Calculated properties

Ru2Ni3Ag3 (space group Pmm2) by PBEsol -> average volume per atom 14 Å³ per atom